Calculated properties

## copper at the Σ19 (331)[1-10] symmetric tilt grain boundary in fcc aluminum, interstitial, 2.88 solute atoms per nm²
r²SCAN results
shortest Cu-Al distance: 2.37 Å
expansion normal to the boundary, relative to the clean one: 0.26 Å